ZnCuO2 in P3m1 was studied in MACE-MPA-0 (machine-learned potential), where its bulk modulus equals 127 GPa.